First-principles data

- adsorbate-free Pt(111), Co atom (in C11H10Co2O5; bonded to 4 C, and to 2 Pt of the surface) of the adsorbed product of the step CCTBA → CO* + C11H10Co2O5* (CCTBA dissociates at its Co-C bond), coverage 0.94 × 10¹⁴ cm⁻²: r2SCAN on r2SCAN+rVV10 geometries (remark: the program warned about the relaxation's electronic state; the product may have lower forms) Q_Bader of Co (ground state) 0.59 e, Bader charge on Co in the core-hole state, including the charge of the hole 0.41 e, number of electrons gained by the adsorbate on core-hole formation from Bader analysis, which overestimates the charge transfer 1.03
- O interstitial near the amorphous HfO2/monolayer WSe2 interface, 0.1 Å into the monolayer WSe2 from interface 1, bonded to 1 Hf + 1 Se at charge 0, bonded to 3 Hf at charge -2: HISS (remark: one site in one model; one charge is only metastable; includes a wider rearrangement of the stack; the defect moves or rebonds away from this site; not converged with the cell's size; its depth differs with its charge; the same calculation in HSE06 missed its lab check) defect level (0/-2) above the valence band edge of monolayer WSe2 -0.27 eV, defect level (-1/-2) above the valence band edge of monolayer WSe2 -1.39 eV